DFT results

[HISS] substitutional C at the O site with added H near the interface between amorphous Al2O3 and bixbyite In2O3(001), 0.4 Å into the amorphous Al2O3 from interface 1 (remark: one site in one model; a metastable level in HSE06; the same calculation in HSE06 missed its lab check): E(+1/0) − EV in bixbyite In2O3 = 2.78 eV, E(0/-1) − EV in bixbyite In2O3 = 2.82 eV